Computed values

zinc blende Al$_{0.67}$Sc$_{0.33}$N co-doped with 2.08% Mg and 2.08% Si on the cation sites (stress-free, one quasi-random Al30Sc16SiMgN48 cell) was studied in GGA-PBEsol (remark: not checked against measurements), where its relative energy with respect to the wurtzite phase equals 99.4 meV per formula unit.

the reaction CH3NC(CH3)NCH2* → CH3NC(CH3)NCH* + H* on Cu(111) was studied in RPBE//rev-vdW-DF2 (remark: not checked against measurements), where its reaction energy E$_{rxn}$, non-interacting separate adsorbates equals 0.58 eV.

Within r2SCAN meta-GGA, P on Si's site with added H near the interface of nitrided SiO2 on the polar faces of 4H-SiC (3.3 Å into the 4H-SiC from interface 1, the Si face, (0001), of 4H-SiC against nitrided SiO2) (remark: one site in one model; the passivant doesn't stay bonded at the defect; its depth differs with its charge; not checked against measurements) is found to have an energy to release H into an interstitial site 4.9 Å into 4H-SiC, Fermi level at the 4H-SiC valence-band maximum of -0.10 eV.

Within G0W0@ωB97X-D3(BJ)//ωB97X-D3(BJ), gaseous AlMe2(AsH3) (name: (arsine)dimethylaluminium) (remark: not checked against measurements) is found to have a vertical ionization energy from occupied level 1 (counted from the HOMO, degenerate levels as one) of 6.3 eV, a vertical ionization energy from occupied level 2 (counted from the HOMO, degenerate levels as one) of 9.5 eV, a vertical ionization energy from occupied level 3 (counted from the HOMO, degenerate levels as one) of 9.8 eV, a vertical ionization energy from occupied level 4 (counted from the HOMO, degenerate levels as one) of 10.5 eV, a vertical ionization energy from occupied level 5 (counted from the HOMO, degenerate levels as one) of 12.9 eV and a vertical ionization energy from occupied level 6 (counted from the HOMO, degenerate levels as one) of 13.2 eV.

The etch step (*N)2(*NH)SiF + HF(g) + HF(g) → (*N)2SiF2···*NH2 + HF(g) (HF adding across the Si-N back bond (to *NH), with a second HF as the proton's relay) on β-Si3N4(0001) with 6.0 NH2 and 6.0 NH per nm² (1.50 nm² cell) was studied in rev-vdW-DF2//r2SCAN+rVV10 (remark: not checked against measurements; a proton is already shared or passed in the adsorbed state), where its E$_{ads}$ of both molecules together before reaction (negative if bound) equals -1.62 eV.

Within HSE06 on r2SCAN+rVV10 geometries, Sc/P co-doped orthorhombic Pbcn HfO$_{2}$ with 6.25% Sc and 6.25% P on the cation sites (stress-free, one quasi-random Hf28Sc2P2O64 cell) (remark: not checked against measurements) is found to have an energy above the polar orthorhombic phase (Pca2_1) of 12.8 meV per formula unit.

Within RPBE//r2SCAN+rVV10, the etch step (*GeH)(*Si)2Si(OH) + HF(g) → (*Si)2SiF(OH) + *GeH2 (HF breaking the Si-Ge dimer bond) on Si$_{0.5}$Ge$_{0.5}$(100): OH on each dimer Si, H on each dimer Ge, on alternate sides of the row (at a site where one Si atom starts bonded to O at 1.66, Si at 2.35, Si at 2.37, Ge at 2.47 Å, 1.22 nm² cell) (remark: not checked against measurements; one random arrangement of the alloy) is found to have an E$_{ads}$ before reaction (negative = bound) of -0.31 eV and a reaction energy referenced to the separated reactants of -0.90 eV.

Within ωB97X-D3(BJ), gaseous Cr(CO)4(SMe2) (name: tetracarbonyl(dimethyl sulfide)chromium) is found to have a charge on the Cr atom from Hirshfeld population analysis (HPA) of 0.22 e, a lowest CO ligand charge (Hirshfeld) of -0.16 e, a most positive carbonyl ligand charge (Hirshfeld) of -0.09 e and a net Hirshfeld charge on the coordinated SMe₂ of 0.24 e.